Calculated properties

GeSiO4 (space group Cmmm), substitutional N on the O site (NO) (next to 2 Ge and 1 Si), doped with 12.5% nitrogen and biaxially strained by -1% in the (001) plane (tetragonal {001}) | DFT (PBEsol) | total magnetization of the cell 0.991 Bohr magnetons
PtPdSe2S2 (space group P-1) | DFT (PBE) (remark: doubtful: it includes the strain energy of another functional's geometry) | ΔE_mix vs. P21/c PdSeS and P21/c PtSeS -2.521 meV atom⁻¹
C14 Cr2Hf(10-10) slab, film 13.0 angstroms in thickness | DFT (PBEsol) | density of electronic states g(E) within roughly 0.2 eV on either side of the Fermi level 1.020 states/eV per atom
YBe2N2Br (space group P-6m2), substitutional Te on the Br site (TeBr), substituted fraction x = 1/4 | DFT (PBE) (remark: doubtful: the average over energy may be far from the value at the Fermi level itself, and can even change the other way) | density of electronic states g(E) within roughly 0.4 eV on either side of the Fermi level 0.272 states/eV per atom
TiMg2SiO6 (space group Cm) | HSE06 hybrid DFT | calculated widest gap in the density of states around EF 3.746 eV | calculated energy of the lowest unoccupied state relative to the highest occupied state 3.746 eV
Al5Cu3Ir(010) slab (space group Imm2), film 19.5 angstroms in thickness | DFT (PBEsol) | electron work function 4.55 eV
Na2SbNbO6 (space group Fm-3m) | SevenNet-0 (machine-learned potential) | Hill-averaged shear modulus GH 95.95 GPa | isotropic Young's modulus in the Voigt–Reuss–Hill (VRH) scheme 241.8 GPa | C11 363.9 GPa | C12 69.65 GPa | C44 71.58 GPa | ω_max(Γ) of the simulation cell 865.4 1/cm
NiAgCu2Al2 (space group P4mm) | DFT (PBE) | lattice parameter a 3.039 Å | unit cell dimension c 8.779 Å
InBiSe3, substitutional Ca on the In site (CaIn) in a sheet, biaxially strained in plane by -0.8%, doped at 1 in 7 | DFT (PBE) | lattice parameter a 4.068 Å | separation of the outermost nuclei along the surface normal 6.897 Å | average of the 6 shortest interatomic distances from the doping site 2.951 Å | change in the in-plane area per atom 0.000 %
Ni3Pd2, thin (100)-oriented layer, ~7 Å thick ({211} of the parent cubic lattice), outermost Pd replaced by Pt | PW91 | electron work function 5.33 eV
SnTiSe4 (space group P2/m), atomically thin sheet, 4 layers thick | PBE+D3(BJ) | electron work function 5.70 eV
Zr3N2(0001) slab (space group R-3c), film 10.4 angstroms in thickness | DFT (PBEsol) | γ_surf 2.66 J/m²
ZnMg5O6 (space group C2/m), substitutional N on the O site (NO) (next to 5 Mg and 1 Zn), substituted fraction x = 1/12 | DFT (PBE) | total magnetization of the cell 0.999 Bohr magnetons | largest local magnetic moment (spin contribution) 0.412 Bohr magnetons
AlCu2ScO4(010) slab (space group C2/m), film 4.5 angstroms in thickness | MACE-MPA-0+D3(BJ) (machine-learned potential) | γ_surf 1.44 J/m²
Mg2Ag3LiC4O12 (space group P1) | r2SCAN+rVV10 | electron effective mass m* 0.71 mₑ
NbTa2CN2(010) slab (space group Amm2), film 9.2 angstroms in thickness | MACE-MPA-0 (machine-learned potential) | γ_surf 2.51 J/m²
InGa2As3 (space group Imm2), (010) surface, 12.5 Å film | DFT (PBE) | γ_surf 0.53 J/m²
Li2CuO2 (space group Immm), (010) surface, 5.5 Å film | DFT (PBEsol) | γ_surf 0.70 J/m²
A-type Lu2O3(0001) slab, film 17.3 angstroms in thickness | r2SCAN+D3(BJ) | ionisation energy 6.92 eV
CoZnAsBr (space group R3m), (11-20) surface, 7.0 Å film | DFT (PBEsol) | electron work function 4.46 eV
In6TeS2Se3, atomically thin sheet | revPBE (remark: doubtful) | ionisation energy 5.89 eV
CdMgSe2(11-20) slab (space group R3m), film 10.8 angstroms in thickness | DFT (PBEsol) | ionisation energy 5.92 eV
SiGe (space group Iba2), (100) surface, 13.5 Å film, hydrogen-capped | SevenNet-l3i5 (machine-learned potential) | γ (relative to bulk and molecular H2) 0.216 J/m²
TaSi2 (space group P3212), substitutional Al on the Si site (AlSi), substituted fraction x = 1/18 | DFT (PBE) (remark: doubtful: it includes the strain energy of another functional's geometry) | substitution energy E_sub 0.15 eV
VWS3Se (space group P3m1), neutral S-on-W antisite defect (S(W)), cell size N_atoms = 24 | PBE+D3(BJ) | avg. 1NN radial relaxation around the defect (+ outward, − inward) 0.050 Å | maximum host-atom displacement Δr_max 0.130 Å
Mn2RbKF6 (space group Fm-3m) | DFT (PBE) (remark: not the ground state) | ρ 3.702 g/cm³ | average nearest-neighbor distance 2.315 Å | lattice parameter a 8.551 Å | mean Rb–neighbor distance (12 nearest neighbors) 3.023 Å | mean K–neighbor distance (12 nearest neighbors) 3.023 Å
Ti3C2Ge MAX phase, substitutional Zr on the Ti site (ZrTi) (6-fold site), substituted fraction x = 1/24 | DFT (PBEsol) | lattice parameter a 3.077 Å | unit cell dimension c 17.77 Å | average of the 6 shortest interatomic distances from the doping site 2.252 Å | relative change in volume per atom 1.215 %
rock-salt ScC(001) slab, film 4.6 angstroms in thickness | rVV10 | γ_surf 1.54 J/m²
SbBN2(11-20) slab (space group R3m), film 8.6 angstroms in thickness | PBE+D3 (remark: doubtful: the cells may differ in a second way, such as a distortion that only some of them made, so their differences needn't come from the stated change) | electron affinity (EA) 2.69 eV
Pb2SeTe(11-20) slab (space group R-3m), film 8.9 angstroms in thickness | DFT (PBE) | ionisation energy 4.70 eV
LiAg, (10-10) film, about 8 Å thick | DFT (PBE) | lattice parameter a 2.935 Å | b-axis length 8.898 Å | average nearest-neighbor distance 2.729 Å | separation of the outermost nuclei along the surface normal 7.107 Å
Si4Ge3C (space group P-43m), neutral interstitial C (C(i)), cell size N_atoms = 32 | GFN1-xTB (tight binding) | density of electronic states g(E) within roughly 0.4 eV on either side of the Fermi level 0.318 states/eV per atom